Simulation summary

According to rev-vdW-DF2, CH<sub>3</sub>N(C)CH<sub>2</sub>(ads) → CH<sub>3</sub>N(C)CH(ads) + H(ads) on the Ni(111) surface (remark: not checked against measurements) has a ΔE<sub>rxn</sub> (species adsorbed separately) of 0.10 eV.
According to CCSD(T)//ωB97X-D3(BJ), the reaction SiHBr(g) + e⁻ → SiH⁺(g) + Br(g) + 2e⁻ (remark: not checked against measurements) has a 0 K thermochemical limit for the reaction of 11.61 eV.
According to PBEsol on r2SCAN geometries, slip by 1/2[1-10] on (110) in Pb (space group Fm-3m) (remark: not checked against measurements) has a γ<sub>us</sub> (normal relaxation only) of 181 mJ/m².
According to DFT (r2SCAN), the Σ9 (114)[1-10] symmetric tilt grain boundary in rock-salt TiC has a minimum C–C separation of 1.40 Å, a shortest C-Ti contact of 2.02 Å and a minimum Ti–Ti separation of 2.85 Å.
According to DFT (LDA), strontium-doped HfO<sub>2</sub> in the polar Pca2_1 phase, Sr on 3.12% of cation sites with compensating V_O on 1.56% of O sites ((001) layer biaxially strained by -1%, one Hf<sub>31</sub>SrO<sub>63</sub> quasirandom cell, no configurational averaging) (remark: not checked against measurements) has a unit-cell parameter a of 5.141 Å, a cell parameter b of 4.932 Å and a cell parameter c of 5.055 Å.
According to rev-vdW-DF2//r2SCAN+rVV10, a neutral P atom on Si's site in 4H-SiC(000-1):H (A = 0.98 nm² per surface cell) (remark: r2SCAN+rVV10 missed its lab check; its electronic state is in doubt) has a ΔE<sub>seg</sub>(L6→L2), negative for favourable segregation of 0.14 eV and a segregation energy from layer 6 to layer 4, negative if favorable of 0.02 eV.
According to HSE06-D3//r2SCAN+rVV10, CO adsorbed on β-Si3N4(0001) with 6.0 F and 6.0 NH per nm² (coverage 0.67 per nm², intact) (remark: not checked against measurements) has an adsorption energy E<sub>ads</sub> (negative = exothermic) of -0.21 eV.
At the r2SCAN+rVV10 level, the reaction Ru(HCOO)2* → Ru(HCOO)2(g) at the added Ru atom (originally bonded to 3 Ru) on Ru(0001) slab with an adatom (surface area of 1.57 nm² per cell) (remark: not checked against measurements; its electronic state is in doubt) shows an energy cost of releasing the etch product from the surface into the gas phase of 4.53 eV.
According to DFT (r2SCAN), a Zn atom (bonded to 4 O at 1.91 to 2.02 Å) in amorphous phase of In-Ga-Zn-O with 1:1:4 cation stoichiometry (quenched sample no. 1, free of defects) (remark: such values missed their lab check; a learned potential made the glass) has a QCC C_Q for Zn-67 of 14.6 MHz and an EFG asymmetry parameter η of 0.73.
According to r2SCAN+rVV10, the reaction ZrH2* + 2 F* → Zr vacancy + ZrH2F2(g) at a top Zr atom (originally bonded to already come out onto the surface, 6.4 Å from its site, and has 6 F) on fluorinated (-111)-oriented slab of monoclinic ZrO<sub>2</sub> with 18.0 × 10¹⁴ fluorine atoms per cm² (1.33 nm² cell of a rebuilt version of the surface) (remark: not checked against measurements; includes a rearrangement of the surface; the surface has many rebuilt forms, and lower ones may exist; the surface is metastable, as it has a lower form) has an energy cost of releasing the etch product from the surface into the gas phase of 3.19 eV.
At the r2SCAN+rVV10 level, one Cl2 molecule in non-crystalline SiOCN with 11 atom % H (represented by Si<sub>40</sub>O<sub>40</sub>N<sub>18</sub>C<sub>10</sub>H<sub>14</sub>) (at one cell's bottleneck, in a ring of 8 Si, 1 C, 2 N and 5 O atoms, centred 2.14 Å from the nearest atom of the undisturbed glass, closest contact Cl to H 2.41 Å, at the transition state) (remark: the glass is a bond-switching model; for the intact gas, which may also react with the glass) shows a rigid-host harmonic ω<sub>max</sub> of the guest of 540 cm^-1, a 2nd highest harmonic frequency of the guest (host atoms fixed) of 200 cm^-1, a harmonic wavenumber ν̃ of the 3rd highest guest mode in a rigid glass matrix of 170 cm^-1, a 4th highest harmonic frequency of the guest (host atoms fixed) of 160 cm^-1 and a 5th highest harmonic frequency of the guest (host atoms fixed) of 140 cm^-1.
At the optB88-vdW//rev-vdW-DF2 level, the (100) CuAl surface (space group C2/m) (outer planes as cut: Cu/Al/Al/Cu at depths of 0.0/0.9/1.2/1.3 Å, axes: 12.1 × 4.1 × 6.9 Å) (remark: not checked against measurements) shows a work function φ of 4.43 eV.
At the DFT (r2SCAN) level, silicon-doped InP (F-43m) with a dopant concentration of 3.1×10²⁰ atoms/cm³ (1.56% of the phosphorus replaced) (neutral dopant superlattice, r2SCAN+rVV10 cell parameters of the undoped host) (remark: the same calculation in HSE06 missed its lab check) shows a change in m<sub>opt</sub> with SOC relative to without SOC (undoped host, RBA, matched hole density) of 14 %.
According to B2GP-PLYP-D3(BJ)//ωB97X-D3(BJ), the gas-phase dissociative electron attachment e⁻ + SnH(NMe2)2 → SnH(NMe2)⁻ + NMe2 (remark: not checked against measurements) has a 0 K thermochemical limit for the reaction of 0.45 eV.
At the DFT (LDA) level, wz-Al<sub>0.83</sub>Sc<sub>0.17</sub>N with a cation-site Ga concentration of 16.7% (fully relaxed Al<sub>32</sub>Sc<sub>8</sub>Ga<sub>8</sub>N<sub>48</sub> supercell, one special quasi-random structure) (remark: the same calculation in r2SCAN+rVV10 missed its lab check) shows a k<sub>t</sub>^2 of 11.2 %.
At the DFT (r2SCAN) level, substitutional Ge on the Si site neighboring substitutional F on the O site in alpha-quartz SiO<sub>2</sub> (charge 0, C1 symmetry, local vibrational mode: the only one, mainly a stretch of Si-F, in a phonon gap) (remark: its lab check passed, but had no case like this) shows an isotopic shift Δν in the harmonic approximation (³⁰Si relative to ²⁸Si at a site 1.57 Å from the F of the defect) of -13.7 cm^-1.